Simulation summary

[r2SCAN] Cr3NiB6 (space group Amm2) (remark: the magnetic order is undecided): site magnetic moment (max.) = 1.91 μB, saturation magnetization = 0.00 T, magnitude of the spin polarisation of the Fermi-level density of states = 0.00 %
[r2SCAN+rVV10] BiInTeSe (space group R-3m): magnetic moment per atom = 0.00 μ_B/atom
[r2SCAN] Al3Si (space group Pmma): D_calc = 2.65 g/cc, energy above the lowest-energy combination of other phases = 59 meV/atom, atomization energy per atom = 3.80 eV per atom, total DOS at the Fermi energy = 0.30 per eV per atom
[r2SCAN+rVV10] SbAs (space group P2/m): enthalpy of formation = 0.01 eV per atom
[r2SCAN+rVV10] OsSb2O7 (space group Pnna): D_calc = 8.01 g/cc, energy above the lowest-energy combination of other phases = 89 meV/atom, atomization energy per atom = 4.71 eV per atom, total DOS at the Fermi energy = 0.09 per eV per atom
[r2SCAN] Lu2AlWN5 (space group P21/c), no spin: enthalpy of formation = -1.38 eV per atom
[r2SCAN] Ca5CAs2 (space group P2_1/c): atomic volume = 25.4 Å3/atom
[r2SCAN] Mn4Rh2Cu2N (space group I4/mmm): site magnetic moment (max.) = 3.43 μB, saturation magnetization = 0.10 T, magnitude of the spin polarisation of the Fermi-level density of states = 23 %, E(lowest non-FM order) − E(FM) = -139 meV per magnetic atom
[HSE06] FeInMoO6 (space group P2_1): atomic volume = 13.0 Å3/atom
[r2SCAN] LiNbO3-type FeInO3 (space group R3c): site magnetic moment (max.) = 3.79 μB, saturation magnetization = 0.00 T, E(lowest non-FM order) − E(FM) = -223 meV per magnetic atom
[r2SCAN] Ge4O7 (space group P21/c): enthalpy of formation = -1.71 eV per atom
[r2SCAN] Ti6Ge (space group C2/c): enthalpy of formation = -0.26 eV per atom